1. hexagonal Sm3WO9B [P63]: HSE06 (remark: 4f levels left out) theoretical band gap 4.89 eV